{"formula": "MgGa2Se2Te2", "sg": "C2", "case": "(100) in-plane biaxial strain of -1%", "xc": "r2SCAN meta-GGA", "mean atomic volume [Å^3/atom]": 28.8}